optB88-vdW//rev-vdW-DF2 gives Mo(C$_{6}$H$_{6}$)$_{2}$* → Mo(C$_{6}$H$_{6}$)* + C$_{6}$H$_{6}$* on hex. MoSi$_{2}$(10$\bar{1}$1) (Si-term.) (remark: the same calculation in rev-vdW-DF2 missed its lab check; DFT didn't follow the whole path) an E$_{TS}$ − E$_{IS}$, with the adsorbed reactant as initial state of 1.04 eV and an E$_{TS}$ − E(gas-phase reactant) of -0.30 eV.

rev-vdW-DF2 gives the reaction Ni(CH2CHCH2)(Cp)* → Ni(CH2CHCH)(Cp)* + H* on Al/Ni-terminated NiAl(110) precovered with 5.3 CH3 per nm² (0.94 nm² cell) (remark: this method missed its lab check on clean surfaces' barriers) an E$_{TS}$ − E$_{IS}$, with the adsorbed reactant as initial state of 1.14 eV, an E$_{TS}$ − E(gas-phase reactant) of 0.48 eV and a ΔE$_{TS}$ relative to the clean surface (gas-phase reference for both) of 0.11 eV.

optB88-vdW//rev-vdW-DF2 gives the CH$_{3}$OH* → CH$_{3}$* + OH* elementary step on molybdenum (321) with 1.8 acac ligands per square nanometre (1.67 nm² cell, acac: acetylacetonate) (remark: the same calculation in rev-vdW-DF2 missed its lab check on clean surfaces' barriers; the layer has a lower arrangement that the search missed; the program warned about an electronic state) an E$_{TS}$ − E$_{IS}$, with the adsorbed reactant as initial state of 0.78 eV and an E$_{TS}$ − E(separately adsorbed products) of 3.00 eV.

r²SCAN+rVV10//rev-vdW-DF2 gives the reaction Hf(NH3)(Cp)* → Hf(Cp)* + NH3* on Hf/N-terminated HfN(100) (remark: the same calculation in rev-vdW-DF2 missed its lab check; only an estimate, as no saddle converged) an E$_{TS}$ − E$_{IS}$, with the adsorbed reactant as initial state of 0.29 eV.

rev-vdW-DF2 predicts that the decomposition of surface-bound CH$_{3}$OH to surface-bound CH$_{2}$OH and H on Ru(0001) with 9.8 coadsorbed CO per nm² (1.02 nm² cell) (remark: this method missed its lab check on clean surfaces' barriers) has an E$_{TS}$ − E$_{IS}$, with the adsorbed reactant as initial state of 1.15 eV, an E$_{TS}$ − E(separately adsorbed products) of 0.97 eV and a ΔE$_{TS}$ relative to the clean surface (gas-phase reference for both) of 0.20 eV.

optB88-vdW//rev-vdW-DF2 gives the AlCl2I* → AlClI* + Cl* step on the (101) face of Al/Cu-terminated θ-CuAl2 (remark: the same calculation in rev-vdW-DF2 missed its lab check) an E$_{TS}$ − E$_{IS}$, with the adsorbed reactant as initial state of 0.07 eV and an E$_{TS}$ − E(gas-phase reactant) of -1.66 eV.

r²SCAN+rVV10//rev-vdW-DF2 predicts that the reaction Ni(iPr-amd)2* → Ni(iPr-amd)* + iPr-amd* on Ni/Si-terminated NiSi(111) precovered with 2.6 Si per nm² (1.54 nm² cell, iPr-amd: N,N'-diisopropylacetamidinate) (remark: the same calculation in rev-vdW-DF2 missed its lab check on clean surfaces' barriers; the surface itself rearranges; the layer rearranges into a higher form than its reference, and a lower one may exist; the path may rise further; only an estimate, as no saddle converged) has an E$_{TS}$ − E$_{IS}$, with the adsorbed reactant as initial state of 1.55 eV.

RPBE//rev-vdW-DF2 gives CH$_{3}$CH$_{2}$OH* decomposition to CH$_{2}$CH$_{2}$OH* and H* on the (111) face of rhodium carrying 1.9 acetylacetonate groups per square nanometer (1.57 nm² cell, acac: acetylacetonate) (remark: the reactant is unbound in this method, so this means little) an E$_{TS}$ − E$_{IS}$, with the adsorbed reactant as initial state of 1.14 eV.

r²SCAN+rVV10//rev-vdW-DF2 predicts that the reaction CH3CH2CH2CH* → CH3CH2CH2C* + H* on Ir(100) (remark: the same calculation in rev-vdW-DF2 missed its lab check) has an E$_{TS}$ − E$_{IS}$, with the adsorbed reactant as initial state of 0.10 eV.

optB88-vdW//rev-vdW-DF2 gives decomposition of adsorbed Pt(CH$_{3}$)$_{2}$(CO) to adsorbed Pt(CH$_{3}$)$_{2}$ and adsorbed CO on the Pt(111) surface (remark: the same calculation in rev-vdW-DF2 missed its lab check) an E$_{TS}$ − E$_{IS}$, with the adsorbed reactant as initial state of 0.23 eV.

RPBE//rev-vdW-DF2 predicts that the reaction (EtCp)* → cyclo[C(CHCH3)CHCHCHCH]* + H* on Al-terminated Ni2Al3(10-11) has an E$_{TS}$ − E$_{IS}$, with the adsorbed reactant as initial state of 1.13 eV.

optB88-vdW//rev-vdW-DF2 predicts that the fragmentation of surface-bound SiBrN(CH$_{3}$)$_{2}$ into surface-bound N(CH$_{3}$)$_{2}$ and SiBr on the Si-terminated (021) plane of C49-type TiSi$_{2}$ (a shortest, b longest) (remark: the same calculation in rev-vdW-DF2 missed its lab check) has an E$_{TS}$ − E$_{IS}$, with the adsorbed reactant as initial state of 0.32 eV.

r²SCAN+rVV10//rev-vdW-DF2 gives Al(CH3CH(CH2)CH3)Cl2(ads) → AlCl2(ads) + CH3CH(CH2)CH3(ads) on D0₂₃ ZrAl3(110) (Al-terminated) (remark: the same calculation in rev-vdW-DF2 missed its lab check) an E$_{TS}$ − E$_{IS}$, with the adsorbed reactant as initial state of 0.43 eV and an E$_{TS}$ − E(gas-phase reactant) of -1.76 eV.

rev-vdW-DF2 predicts that Ta(CH$_{3}$)$_{3}$Cl$_{2}$* → Ta(CH$_{2}$)(CH$_{3}$)$_{2}$Cl$_{2}$* + H* on the Al-terminated Al$_{3}$Ta(110) surface with 3.6 CH$_{3}$CH(CH$_{2}$)CH$_{3}$/nm² preadsorbed (1.4 nm² cell) (remark: this method missed its lab check on clean surfaces' barriers; the layer rearranges into a higher form than its reference, and a lower one may exist) has an E$_{TS}$ − E$_{IS}$, with the adsorbed reactant as initial state of 1.58 eV and an E$_{TS}$ − E(gas-phase reactant) of 1.13 eV.

optB88-vdW//rev-vdW-DF2 predicts that the reaction EtCpH* → (EtCp)* + H* on Si-terminated NiSi2(111) precovered with 13.0 Si per nm² (1.15 nm² cell, EtCpH: 1-ethylcyclopentadiene) (remark: the same calculation in rev-vdW-DF2 missed its lab check on clean surfaces' barriers; the surface itself rearranges; the barrier may be too high, as the path starts above the reactants' lowest state) has an E$_{TS}$ − E$_{IS}$, with the adsorbed reactant as initial state of 1.58 eV.

optB88-vdW//rev-vdW-DF2 gives the reaction Co(Me-amd)2* → Co(CH3NC(CH2)NCH3)(Me-amd)* + H* on Si-terminated CoSi2(111) precovered with 8.1 Cl per nm² (1.49 nm² cell, Me-amd: N,N'-dimethylacetamidinate) (remark: the same calculation in rev-vdW-DF2 missed its lab check on clean surfaces' barriers; the surface itself rearranges; includes a transfer of charge that depends on the cell, and is probably overstated) an E$_{TS}$ − E$_{IS}$, with the adsorbed reactant as initial state of 2.48 eV.

r²SCAN+rVV10//rev-vdW-DF2 gives the reaction Co(iPr-amd)2* → Co(CH3CH(CH3)NC(CH3)NC(CH3)CH3)(iPr-amd)* + H* on Co/Si-terminated CoSi(100) precovered with 3.8 I per nm² (1.56 nm² cell, iPr-amd: N,N'-diisopropylacetamidinate) (remark: the same calculation in rev-vdW-DF2 missed its lab check on clean surfaces' barriers; the energy of spin polarization is rev-vdW-DF2's; the program warned about an electronic state; the search may have missed a lower arrangement of the layer; the slab's lower magnetic state isn't used; may be off by tenths of an eV, from the treatment of spin; may be bound too weakly, as this method favours another spin) an E$_{TS}$ − E$_{IS}$, with the adsorbed reactant as initial state of 0.64 eV.

RPBE//rev-vdW-DF2 gives the reaction CH3NC(CH3)NCH2O* → CH3NC(CH3)NCH2* + O* on Cu(111) an E$_{TS}$ − E$_{IS}$, with the adsorbed reactant as initial state of 1.05 eV.

r²SCAN+rVV10//rev-vdW-DF2 gives the reaction CH3C(CH2)CH2* → CH3C(CH)CH2* + H* on Al/Cu-terminated η2-CuAl(001) (axes b < c < a) (remark: the same calculation in rev-vdW-DF2 missed its lab check) an E$_{TS}$ − E$_{IS}$, with the adsorbed reactant as initial state of 1.55 eV.

optB88-vdW//rev-vdW-DF2 predicts that the reaction CH$_{4}$* → CH$_{3}$* + H* on Al-terminated Al$_{3}$Ti(110) precovered with 8.6 CH$_{3}$ per nm² (1.4 nm² cell) (remark: the same calculation in rev-vdW-DF2 missed its lab check on clean surfaces' barriers; the surface itself rearranges; the layer rearranges into a lower form than its reference; an adsorbed state may be short-lived; the layer has a lower arrangement that the search missed; counts from the reactant's rearranged layer; the top may be too high, as its layer is in a higher form than the reactant's; the layer is metastable) has an E$_{TS}$ − E$_{IS}$, with the adsorbed reactant as initial state of 2.90 eV.

r²SCAN+rVV10//rev-vdW-DF2 predicts that SiH$_{2}$I* dissociation to SiHI* + H* over Si-terminated HfSi(210) (lattice constants b < c < a) (remark: the same calculation in rev-vdW-DF2 missed its lab check; the barrier may be far too high, as the path may not begin at the reactant's lowest pose) has an E$_{TS}$ − E$_{IS}$, with the adsorbed reactant as initial state of 0.44 eV.

r²SCAN+rVV10//rev-vdW-DF2 gives Si$_{3}$H$_{8}$* → SiH$_{3}$SiHSiH$_{3}$* + H* on the Si-terminated TaSi$_{2}$(10$\bar{1}$2) surface with 7.9 CH$_{3}$/nm² preadsorbed (1.53 nm² cell) (remark: the same calculation in rev-vdW-DF2 missed its lab check on clean surfaces' barriers; the surface itself rearranges; the layer rearranges into a lower form than its reference; an adsorbed state may be short-lived; it may split as it lands; the layer has a lower arrangement that the search missed; the saddle has no imaginary mode on a rigid slab; counts from the reactant's rearranged layer; the top may be too high, as its layer is in a higher form than the reactant's; the saddle is mainly another motion than the bond's breaking; further bonds break past the saddle) an E$_{TS}$ − E$_{IS}$, with the adsorbed reactant as initial state of 1.60 eV.

rev-vdW-DF2 gives Ni(C$_{2}$H$_{5}$)Cl* dissociation to Ni(C$_{2}$H$_{4}$)Cl* + H* at the (111) surface of nickel (remark: this method missed its lab check) an E$_{TS}$ − E$_{IS}$, with the adsorbed reactant as initial state of 0.56 eV.

optB88-vdW//rev-vdW-DF2 predicts that the reaction SiCl2* → SiCl* + Cl* on Si-terminated Mo3Si(110) precovered with 14.8 N per nm² (1.35 nm² cell) (remark: the same calculation in rev-vdW-DF2 missed its lab check on clean surfaces' barriers; the surface itself rearranges; the layer has a lower arrangement that the search missed; may include a further rebuilding of the surface) has an E$_{TS}$ − E$_{IS}$, with the adsorbed reactant as initial state of 0.69 eV.

r²SCAN+rVV10//rev-vdW-DF2 predicts that the surface reaction Ru(CH$_{3}$NC(CH$_{3}$)NCH$_{2}$)(ads) → Ru(ads) + CH$_{3}$NC(CH$_{3}$)NCH$_{2}$(ads) on RuAl(110), Al/Ru-terminated (remark: the same calculation in rev-vdW-DF2 missed its lab check; the saddle has no imaginary mode on a rigid slab; the slab's lower magnetic state isn't used) has an E$_{TS}$ − E$_{IS}$, with the adsorbed reactant as initial state of 0.83 eV.